Computed values

Within HSEsol, C-site P (next to 6 Zr) in YZr3C2S2 (P3m1, No. 156) (1/8 substitution) is found to have a DOS near EF (about ±0.4 eV) of 0.247 states/eV per atom.

Within r2SCAN+rVV10, W-site Ta in WSnS4 (Cm, No. 8) (1/6 substitution) is found to have a DOS near EF (about ±0.4 eV) of 0.306 states/eV per atom.

Ti-site Ge in TiSi2 (P3212, No. 153) (1/9 substitution) was studied in rMS-RPBEl, where its DOS near EF (about ±0.4 eV) equals 0.398 states/eV per atom.

Within HISS, a neutral Bi antisite on the Pt site (site 4 of 4) in Pt9Sn2Bi (P4/mmm, No. 123) (supercell size: 24 atoms) is found to have a DOS near EF (about ±0.4 eV) of 0.386 states/eV per atom.

Within HSE03, W-site Ta in Ra2ScWO6 (Fm-3m, No. 225) (1/4 substitution) is found to have a DOS near EF (about ±0.4 eV) of 0.253 states/eV per atom.

A neutral Au vacancy in YAuGa6 (P4/mmm) (32-atom cell) was studied in AM05, where its DOS near EF (about ±0.4 eV) equals 0.283 states/eV per atom.

Ag-site Pt in MgAg2In (Fm-3m, No. 225) (1/16 substitution) was studied in PBEsol (remark: doubtful), where its DOS near EF (about ±0.4 eV) equals 0.231 states/eV per atom.

Fe2Pt2PdNi3 (P4mm, No. 99) was studied in PBEsol, where its DOS near EF (about ±0.4 eV) equals 0.971 states/eV per atom, its degree of spin polarisation around EF equals -56.47 % and its maximum spin magnetic moment on a single atom equals 3.130 μ_B.